According to r²SCAN+rVV10, tetragonal Ga4GeSb2Te [I-4] has a shear modulus G of 34 GPa and an E-modulus of 85 GPa.

At the GGA-PBEsol level, hexagonal La5Bi3 [P6_3/mcm] shows an E_f of -0.9 eV atom⁻¹.

According to r²SCAN+U ΔSCF, scaled to measurement, La2SiO5 [P21/c] has a Ce³⁺ 4f→5d_1 excitation energy of 3.47 eV.

At the r²SCAN level, monoclinic GaNbO4 [C2/m] shows a calculated Eg of 4.0 eV.

According to HSE06, monoclinic Cd2P2O7 [C2/c] has a calculated smallest direct gap of 5.19 eV and a calculated electronic band gap Eg with SOC included of 4.92 eV.

According to r²SCAN, a (102)-oriented monoclinic Ag3AuCd surface [P2_1/m] has an E_surf of 0.9 J/m².

At the r²SCAN level, a (112)-oriented triclinic Ni7Pt4 surface [P-1] shows an E_surf of 1.8 J/m².

At the r²SCAN level, the point defect Pd_i in D022 TiAl3 (remark: with the framework broken) shows a binding energy of an extra palladium atom to the host lattice of -0.49 eV.

At the r²SCAN level, hexagonal Ti6BAs2 [P-62m] shows an E_f of -0.9 eV atom⁻¹.

According to HSEsol, triclinic Ag16Ga8Al8Se31S [P1] has a magnetization M of 0.0 μ_B/atom.

At the r²SCAN level, CuZn3InS5 [P1] shows a minimum site-exchange energy of two unlike atoms of 0.07 eV.

According to optB86b-vdW, orthorhombic MgIn2GeN4 [Pmn2_1] has an E_f of -0.4 eV atom⁻¹.

According to GGA-PBEsol, a (101)-oriented orthorhombic Sc5Ge4 surface [Pnma] has a vacuum work function of 4.0 eV.

According to HSE06, triclinic Ag24RhSb7O32 [P1] has a calculated Eg of 0.9 eV.

According to r²SCAN, against HSE06's band edges, the point defect Bi_Ge in tetragonal Mg2SnGeP4 [I-4] has a donor level below the CBM of 1.24 eV, a defect acceptor level above the valence band edge of 1.60 eV and a distance of the deepest charge transition level from the closer band edge of 1.03 eV.

According to r²SCAN+rVV10, triclinic AgC2S2O6F6 [P-1] has an incompressibility of 17 GPa.